crystal	space group	case	functional	atomic volume [Å3/atom]
SnTi3	Pm-3m, #221	-0.8% biaxial strain in the (001) plane	WC	17
Y2GaSb4	P-4m2	-	optB88-vdW	28
IrMgSc2	P4/mmm, #123	-	r2SCAN	20
GaOSr3	Pm-3m, #221	-	LDA	25
Ca3O4V	P2/c, #13	-	r2SCAN	13
In2LuSc	P4/mmm, #123	-	r2SCAN	23
AsLaORu	P4/nmm, #129	-	MACE-MPA-0 (machine-learned potential)	18
Ba2F2MgTe2	P-4m2, #115	-	r2SCAN	28